First-principles data

compound & space group & theory & remark & mixing energy relative to NbB₂ and NbC₂ in the P63/mmc structure [meV per atom] \\
\hline
NbBC & P6̄m2 & MS-B86bl & doubtful: the cell and its end members may not have kept one structure & -253.7 \\
Nb₄BC₇ & P6̄m2 & MS-B86bl & doubtful: the cell and its end members may not have kept one structure & -60.78 \\